DFT results

When an O atom (bonded to 1 Al at 1.80 Å, 1 Ga at 2.00 Å and 1 In at 2.14 Å; 5.0 Å from the defect's centre; 0.1 Å into the amorphous Al2O3 from the interface) at an O vacancy (charge 0; at the interface) in a stack of Al2O3 on cation-terminated In0.5Ga0.5As(001) is calculated with HSE06 ΔSCF (remark: atoms' shifts narrowly missed their lab check; one small model of the interface; the alloy is an ordered stand-in; includes a wider rearrangement of the stack; its carriers may lie in a trap of the stack's own; atoms move off their sites), the O 1s CLS vs. mean BE inside defect-free a-Al2O3 is -0.75 eV.

When migration of the complex of substitutional Si and a vacancy on Al sites along the Σ3 (112) symmetric tilt grain boundary about [1-10] in CsCl-structured IrAl is calculated with RPBE (remark: not checked against measurements), the defect segregation energy, E_seg, from the IrAl bulk to the boundary (negative for attraction) is 0.09 eV.